Computed values

An ultrathin sheet of monoclinic In2TeSe (space group Cm, No. 8) (4-layer-thick film) was studied in HISS, where its average electron effective mass equals 0.27 mₑ.
Pb on the Ga site in tetragonal Ti4Ru5Ga (space group P4/mmm, No. 123) (1 out of 4) was studied in DFT (PBEsol), where its density of states within about 0.4 eV of the Fermi energy equals 0.286 states/eV per atom.
Within optB88-vdW, the (001) surface of TaPd3 (space group Pmmn) (4.8 Å film) (remark: doubtful) is found to have a density of states within about 0.2 eV of the Fermi energy of 0.668 states/eV per atom.
monoclinic Ti6CoNi5 (space group C2/m, No. 12) was studied in DFT (PBEsol), where its density of states within about 0.4 eV of the Fermi energy equals 0.975 states/eV per atom.
orthorhombic MgCd3Te4 (space group Amm2, No. 38) was studied in B1WC, where its calculated widest DOS gap near the Fermi level E_F equals 1.829 eV and its calculated occupied-unoccupied gap equals 1.829 eV.
A neutral Ir-on-Ge antisite in half-Heusler NbIrGe (space group F-43m) (48-atom cell) was studied in rev-vdW-DF2 (remark: doubtful), where its M_tot per cell equals 0.006 Bohr magnetons and its maximum local spin moment equals 0.000 Bohr magnetons.
Within HSE06 hybrid DFT, monoclinic Zr2Pt2Ga (space group C2/c, No. 15) (remark: doubtful: it includes the strain energy of another functional's geometry) is found to have a formation enthalpy of -1.08 eV per atom.
Within HSE06 hybrid DFT, Cr on the Fe site (site 2 of 5) in orthorhombic Fe7CoB4 (space group Amm2, No. 38) (1 out of 21) is found to have a density of states within about 0.4 eV of the Fermi energy of 0.284 states/eV per atom, a spin polarization near E_F of -23.67 %, a M_tot per cell of 60.19 Bohr magnetons and a maximum local spin moment of 3.146 Bohr magnetons.
Within rev-vdW-DF2, monoclinic Sb2Se2S (space group Cm, No. 8) is found to have a mean atomic volume of 26.2 Å3/atom.
Within HSE06 hybrid DFT, vacancy-ordered double perovskite Rb2HfCl6 (space group Fm-3m) is found to have a mean atomic volume of 30.9 Å3/atom.
Mg on the Ti site in trigonal TiS2 (space group P-3m1, No. 164) (1 out of 9) was studied in rVV10, where its density of states within about 0.4 eV of the Fermi energy equals 0.301 states/eV per atom.
a (11-20)-oriented trigonal PdAuSnSb surface (space group P3m1, No. 156) (thickness t = 6.3 Å) was studied in SevenNet-l3i5 (machine-learned potential), where its surface energy equals 0.51 J/m².
Within DFT (PBEsol), a (100)-oriented orthorhombic SrO2 surface (space group Immm, No. 71) (thickness t = 10.5 Å) is found to have a surface energy of 0.84 J/m².
Cu on the Ag site in tetragonal Sr2Ir3AgSn4 (space group P-4m2, No. 115) (1 out of 4) was studied in r2SCAN meta-GGA, where its substitutional energy equals -0.07 eV.
A neutral Nb-on-Zr antisite (site 2 of 2) in rhombohedral Zr2Ti2NbN5 (space group R3m, No. 160) (pure-element reservoirs, 40-atom supercell) was studied in HSE06 hybrid DFT (remark: doubtful: it includes the strain energy of another functional's geometry), where its defect formation enthalpy ΔH_f equals 1.21 eV.
A neutral Zn-on-Ga antisite in rhombohedral SrCa2Zn2Ga2 (space group R-3m, No. 166) (pure-element reservoirs, 28-atom supercell) was studied in DFT (PBEsol), where its defect formation enthalpy ΔH_f equals 0.66 eV.